Simulation summary

## copper zinc indium sulfide Cu2ZnIn2S5 in Cm
the study of doping limits (r2SCAN+rVV10, against HSE06's band edges) results
n-type doping limit below the conduction-band bottom: 0.30 eV
p-type doping limit above the valence-band top: 0.09 eV

## Zr2Au intermetallic in I4/mmm, (107) facet
r²SCAN results
surface energy: 1.70 J/m²